* tetragonal SrHo2PtO5 (P4/mbm, No. 127): r2SCAN meta-GGA (remark: 4f moments left out) net spin moment 0.00 μ_B/atom